At the DFT-r2SCAN level, O_C at the C core of the 90° Shockley partial dislocation in carborundum (SiC) [No. 216] (Burgers vector 1/6⟨112⟩, line along ⟨110⟩, glide plane (111), core structure: glide set, with the double-period reconstruction, one defect per 12.3 Å of line) (remark: this method missed its lab check in Si) shows a binding energy to the dislocation (positive = attractive) for a mid-gap Fermi level, charge state 0 at the core and +2 in the bulk of 2.19 eV, a binding energy to the dislocation in charge state +2 (positive = attractive) of 0.46 eV and a binding energy to the dislocation in charge state 0 (positive = attractive) of 3.59 eV. At the dielectric-dependent r2SCAN hybrid on r2SCAN geometries level, Be_In substitutional defect in the In core of a 60° full dislocation in indium monophosphide (InP) [No. 216] (Burgers vector 1/2⟨110⟩, line along ⟨110⟩, glide plane (111), core structure: glide set, with a 5/7 ring and a single period, one defect per 16.7 Å of line) (remark: the same calculation in r2SCAN missed its lab check in Si; includes the potential of a charged line, which depends on the cell) shows a binding energy to the dislocation in charge state -1 (positive = attractive) of 0.53 eV. At the DFT-r2SCAN level, interstitial helium atom at a pure-edge Lomer dislocation in elemental silicon (Si) [No. 227] (Burgers vector 1/2⟨110⟩, line along ⟨110⟩, glide plane (001), core structure: 5/7 ring, one defect per 15.4 Å of line) (remark: this method missed its lab check; the crystal between the cell's cores is strongly sheared) shows a binding energy to the dislocation in charge state 0 (positive = attractive) of 0.70 eV. At the HSE06 on r2SCAN geometries level, Fe_B at the As core of the 30° Shockley partial dislocation in boron monoarsenide (BAs) [No. 216] (Burgers vector 1/6⟨112⟩, line along ⟨110⟩, glide plane (111), core structure: glide set, with its core atoms paired along the line, one defect per 13.5 Å of line) (remark: the same calculation in r2SCAN missed its lab check in Si; the core shifts or is rebuilt, so it depends on the defects' spacing) shows a binding energy to the dislocation in charge state 0 (positive = attractive) of 1.27 eV.